With r²SCAN + T-matrix and Boltzmann transport, we obtain for W substituting for Al (WAl) in w-aluminum nitride (defect charge +2, spin moment 1 μB, 1×10²⁰ defects per cm³, 300 K, BTE-RTA, phonon-electron scattering not included) (remark: this method missed its lab check on dopants that give free carriers; the defect's scattering is probably a little low; leaves out scattering by the defect's spin or reorientation; the force constants are rough) a frequency below which phonons carry 50% of the heat of 6.9 THz and a phonon mean free path Λ corresponding to a normalized cumulative thermal conductivity of 50% of 38 nm.